We ran DFT-LDA on a Hf-for-Ti substitution (Hf_Ti) (5-fold site) in monoclinic Ti₂ZrPb₃O₉ in Pm (1 out of 4) (remark: doubtful: it includes the strain energy of another functional's geometry) and found that its substitutional energy is -1.15 eV.
When a Ga-for-Mn substitution (Ga_Mn) in monoclinic H₄FeMnO₄ in P2/m (1 out of 4) is calculated with DFT-LDA (remark: not the ground state; doubtful: it includes the strain energy of another functional's geometry), the substitutional energy is -0.55 eV.
When C substituting for P (site 2 of 5) in Ga4Al4P5As3 in Cm (1 in 10) is calculated with r²SCAN, the substitutional energy is 2.79 eV.
We ran GGA-PBEsol on Cu substituting for Ni (7-fold site) in CaNi4PbSi2 in P-6m2 (1 in 16) and found that its substitutional energy is 0.57 eV.
When an Al-for-Zn substitution (Al_Zn) (site 3 of 3) in monoclinic ordered Mg₀.₅Zn₀.₅O in C2 (1 out of 9) is calculated with DFT-LDA (remark: doubtful: it includes the strain energy of another functional's geometry), the substitutional energy is -2.34 eV.
When a Hg-for-Al substitution (Hg_Al) in tetragonal ordered In₀.₅Al₀.₅N in I4̄2d (1 out of 10) is calculated with MACE-MPA-0+D3(BJ) (machine-learned potential), the substitutional energy is 6.49 eV.
When an In-for-Si substitution (In_Si) (site 3 of 4) in monoclinic ordered Ba₀.₇₅Sr₀.₂₅Si₂ in C2/m (1 out of 24) is calculated with PBE+D3 (remark: doubtful: it includes the strain energy of another functional's geometry), the substitutional energy is 0.28 eV.
When a Sn-for-Sc substitution (Sn_Sc) in trigonal Ge₂Sc₂Te₅ in P3̄m1 (1 out of 8) is calculated with SCAN (remark: doubtful: it includes the strain energy of another functional's geometry), the substitutional energy is 2.86 eV.
When a P-for-Se substitution (P_Se) (site 3 of 3) in trigonal MoWSSe₃ in P3m1 (biaxial ε∥ = -2% on (0001), doping level 1/12) is calculated with GGA-PBE (remark: doubtful: it includes the strain energy of another functional's geometry), the substitutional energy is 1.22 eV.
When an As-for-N substitution (As_N) in cubic ordered Sc₀.₂₅In₀.₇₅N in P4̄3m (1 out of 16) is calculated with DFT-LDA (remark: doubtful: it includes the strain energy of another functional's geometry), the substitutional energy is 1.67 eV.
We ran GGA-PBEsol on a Ga-for-Cd substitution (Ga_Cd) (site 3 of 3) in rhombohedral ZnCd₃SeTe₃ in R3m (1 out of 12) (remark: doubtful: it includes the strain energy of another functional's geometry) and found that its substitutional energy is 0.64 eV.
When an Y-for-Zr substitution (Y_Zr) (site 2 of 2) in orthorhombic ordered Hf₀.₂₅Zr₀.₇₅O₂ in Pmm2 (1 out of 6) is calculated with r²SCAN, the substitutional energy is 2.45 eV.